Computed values

According to SevenNet-0 (machine-learned potential), Al₂O₃ in R3m, No. 160 has a formation energy from the elements of -2.95 eV/atom. Experiment gives Al2O3 (α, R-3c) a formation enthalpy of -400.4 kcal/mol (298.16 K). At the PBEsol level, Si2GeSn in R3m shows a formation energy from the elements of 0.11 eV/atom. According to SevenNet-0 (machine-learned potential), GaAl₂BBi₄ in P3m1, No. 156 has a formation energy from the elements of 0.33 eV/atom. At the LDA level, ZrHfO₄ in R3̄m, No. 166 shows a formation energy from the elements of -3.91 eV/atom. According to PBEsol, cubic Ba₂CaWO₆ has a formation energy from the elements of -2.89 eV/atom. At the PBE level, Cr₂P in I4₁/amd, No. 141 (remark: doubtful) shows a formation energy from the elements of 0.29 eV/atom. At the LDA level, YSc₆InN₈ in C2/m, No. 12 (remark: doubtful: it includes the strain energy of another functional's geometry) shows a formation energy from the elements of -2.01 eV/atom. According to r2SCAN, Nb3AsP2 in Cc has a formation energy from the elements of -0.99 eV/atom. According to PBE, CdHgNi₄O₈ in I4̄m2, No. 119 has a formation energy from the elements of -0.73 eV/atom. According to MACE-MPA-0+D3(BJ) (machine-learned potential), In₂GaAlN₄ in P3m1, No. 156 (ordered, space group P3m1, 30% unlike pairs) has a formation energy from the elements of -0.48 eV/atom. According to PBEsol, Ti4Co7Al6 in Im-3m has a formation energy from the elements of -0.37 eV/atom. According to SevenNet-l3i5 (machine-learned potential), SnCdO₂ in Cm, No. 8 (remark: doubtful: it includes the strain energy of another functional's geometry) has a formation energy from the elements of -1.02 eV/atom.